We ran LDA+U on strontium magnesium titanium oxide (SrMgTi₂O₆) (space group Fm3̄m) and found that its mean electronic dielectric constant ε∞ is 5.755, its n∞ (orientational average) is 2.399 and its birefringence Δn (ne − no) is 0.000.